First-principles data

Q: What does SevenNet-l3i5 (machine-learned potential) give for MnCo₄Ge₆ (I-42m)?
A: The C44 is 43.65 GPa, the νH is 0.339, the longitudinal wave velocity of the polycrystalline aggregate is 4.938 km s⁻¹, the transverse sound velocity vt of the polycrystalline aggregate is 2.437 km s⁻¹ and the elastic-constant Debye temperature TD is 332.4 K.

Task: estimate the PET-MAD-S 1.6 (machine-learned potential) result for Ga2Al5P4As3 (R3m).
Answer: C44 39.01 GPa, νH 0.252, empirically predicted hardness HV 6.650 GPa, longitudinal wave velocity of the polycrystalline aggregate 6.211 km s⁻¹, transverse sound velocity vt of the polycrystalline aggregate 3.577 km s⁻¹ and elastic-constant Debye temperature TD 425.5 K

Q: What does PET-OMat-S (machine-learned potential) give for Hf₂Ir₂Co₂InSn (P-4m2)?
A: The C44 is 65.45 GPa, the νH is 0.338, the longitudinal wave velocity of the polycrystalline aggregate is 4.113 km s⁻¹, the transverse sound velocity vt of the polycrystalline aggregate is 2.035 km s⁻¹ and the elastic-constant Debye temperature TD is 265.3 K.

Task: estimate the SevenNet-l3i5 (machine-learned potential) result for wurtzite cadmium oxide (relaxed from Cmc2_1).
Answer: C44 19.84 GPa, energy relative to wurtzite 0.000 meV/atom, νH 0.406, longitudinal wave velocity of the polycrystalline aggregate 4.480 km s⁻¹, transverse sound velocity vt of the polycrystalline aggregate 1.782 km s⁻¹ and elastic-constant Debye temperature TD 233.3 K
In the lab, CdO (NaCl type, Fm-3m) shows a Debye temperature of 255 K (298 K, diffraction, X-ray Debye-Waller factors).

Q: What does SevenNet-l3i5 (machine-learned potential) give for Sc₃SnC₂ (P6₃/mmc)?
A: The C44 is 61.14 GPa, the νH is 0.244, the longitudinal wave velocity of the polycrystalline aggregate is 6.098 km s⁻¹, the transverse sound velocity vt of the polycrystalline aggregate is 3.546 km s⁻¹ and the elastic-constant Debye temperature TD is 458.6 K.

Task: estimate the PET-OMAD-S (machine-learned potential) result for vanadium phosphide (VP) (I4₁md).
Answer: C44 119.7 GPa, νH 0.236, longitudinal wave velocity of the polycrystalline aggregate 8.029 km s⁻¹, transverse sound velocity vt of the polycrystalline aggregate 4.719 km s⁻¹ and elastic-constant Debye temperature TD 664.0 K

Task: estimate the PET-MAD-S 1.6 (machine-learned potential) result for Al3MoC4 (R-3m) (on the lattice of Ti3MoC4).
Answer: C44 44.86 GPa, νH 0.379, longitudinal wave velocity of the polycrystalline aggregate 7.023 km s⁻¹, transverse sound velocity vt of the polycrystalline aggregate 3.096 km s⁻¹ and elastic-constant Debye temperature TD 479.3 K

Q: What does PET-OMat-S (machine-learned potential) give for Ta₃Mo₂CN₄ (P3m1)?
A: The C44 is 177.5 GPa, the νH is 0.256, the longitudinal wave velocity of the polycrystalline aggregate is 7.022 km s⁻¹, the transverse sound velocity vt of the polycrystalline aggregate is 4.022 km s⁻¹ and the elastic-constant Debye temperature TD is 603.5 K.

Q: What does MACE-MPA-0 (machine-learned potential) give for Hf₆IrCo (I4/mmm)?
A: The C44 is 52.55 GPa, the νH is 0.352, the longitudinal wave velocity of the polycrystalline aggregate is 3.616 km s⁻¹, the transverse sound velocity vt of the polycrystalline aggregate is 1.729 km s⁻¹ and the elastic-constant Debye temperature TD is 215.6 K.

Task: estimate the EAM (force field) result for Fe₇Pt (P4/mmm).
Answer: C44 128.7 GPa, νH 0.310, longitudinal wave velocity of the polycrystalline aggregate 5.543 km s⁻¹, transverse sound velocity vt of the polycrystalline aggregate 2.908 km s⁻¹ and elastic-constant Debye temperature TD 428.1 K

Q: What does r2SCAN give for Sc₂RuPd (Fm-3m)?
A: The C44 is 55.83 GPa, the νH is 0.324, the longitudinal wave velocity of the polycrystalline aggregate is 5.439 km s⁻¹, the transverse sound velocity vt of the polycrystalline aggregate is 2.778 km s⁻¹ and the elastic-constant Debye temperature TD is 360.5 K.

Q: What does PET-OMat-S (machine-learned potential) give for FeNi₉Pd₂ (P4/mmm)?
A: The C44 is 114.2 GPa, the νH is 0.305, the longitudinal wave velocity of the polycrystalline aggregate is 5.639 km s⁻¹, the transverse sound velocity vt of the polycrystalline aggregate is 2.987 km s⁻¹ and the elastic-constant Debye temperature TD is 438.3 K.

Task: estimate the SevenNet-0 (machine-learned potential) result for Ti2Ni4ZnAl (P-3m1).
Answer: C44 25.30 GPa, νH 0.401, longitudinal wave velocity of the polycrystalline aggregate 5.732 km s⁻¹, transverse sound velocity vt of the polycrystalline aggregate 2.328 km s⁻¹ and elastic-constant Debye temperature TD 330.7 K

Task: estimate the PBEsol result for La3Mn2O7 (I4/mmm) (remark: doubtful).
Answer: C44 66.60 GPa, νH 0.304, longitudinal wave velocity of the polycrystalline aggregate 6.082 km s⁻¹, transverse sound velocity vt of the polycrystalline aggregate 3.227 km s⁻¹ and elastic-constant Debye temperature TD 465.0 K

Task: estimate the PET-OMat-S (machine-learned potential) result for Hf4TiC5 (R-3m).
Answer: C44 174.2 GPa, νH 0.209, longitudinal wave velocity of the polycrystalline aggregate 6.349 km s⁻¹, transverse sound velocity vt of the polycrystalline aggregate 3.851 km s⁻¹ and elastic-constant Debye temperature TD 552.2 K

Q: What does PET-MAD-S 1.6 (machine-learned potential) give for TiSnPt10P2 (I4/mmm)?
A: The C44 is 45.49 GPa, the νH is 0.364, the longitudinal wave velocity of the polycrystalline aggregate is 4.038 km s⁻¹, the transverse sound velocity vt of the polycrystalline aggregate is 1.867 km s⁻¹ and the elastic-constant Debye temperature TD is 250.9 K.